r²SCAN gives the amorphous BO1.29N0.14/single-layer MoSe2 interface (remark: a learned potential made the glass; this method failed its lab check) an insulator density of 1.561 g/cm³ and an insulator's optical permittivity of 2.032. r2SCAN+rVV10 predicts that Pm-3m Ni3Si(110) on Pnma LaInO3(001) has a shortest distance across of 1.83 Å and an interface dipole of 0.77 eV. r2SCAN+rVV10 gives a film of CuScO2 (10-10) (P6_3/mmc) on InGaN2 (010) (Pmc2_1) [wurtzite (10-10)] a work of separation of 1.20 J/m², a shortest distance across of 2.26 Å and an interface dipole of 0.29 eV. r2SCAN+rVV10 with HSE06 band edges gives the Pt (111)/La-terminated La2SiO5 (010) interface an electron barrier of 3.36 eV. r2SCAN+rVV10 predicts that a film of Bi2Al4O9 (010) (Pbam) on Bi2Te2S (0001) (R-3m) has a work of separation of 0.17 J/m², a shortest distance across of 3.45 Å and an interface dipole of 0.02 eV. r2SCAN+rVV10 predicts that a film of NbIr (100) (P4/mmm) on Mg2Ge (111) (Fm-3m) (remark: this method failed a lab check: work of separation) has a work of separation of 3.02 J/m². r2SCAN+rVV10 predicts that a film of TiO2 (101) (P4_2/mnm) on CoF2 (101) (P4_2/mnm) has a work of separation of 2.21 J/m², a shortest distance across of 2.00 Å and an interface dipole of -0.58 eV. r²SCAN predicts that O as an interstitial at the interface of C54-TiSi2(311) on Si(111) (0.43×10¹⁴ per cm²) (remark: the contact is strongly strained; an idealized interface; this method failed its lab check) has a segregation energy (from the interior of Si) of -0.74 eV and a segregation energy (from the interior of C54-TiSi2) of -1.83 eV. r²SCAN gives Nb3Ir on 6H-SiC(0001) an interface energy of 1.67 J/m². r²SCAN predicts that a crystalline Ti3WN4/amorphous HfO2 gate stack, interfacial oxygen 7 nm⁻² (remark: a learned potential made the glass) has a work function of the parted electrode of 6.265 eV. r2SCAN+rVV10 predicts that a film of ZrO2 (001) (P4_2/nmc) on Cu3TaS4 (100) (P-43m) has a shortest distance across of 2.06 Å. r2SCAN with HSE06 band edges predicts that a crystalline RuTa/amorphous HfO2 gate stack, interfacial oxygen 4.5 nm⁻² (remark: a learned potential made the glass; doubtful) has a hole barrier of 3.514 eV.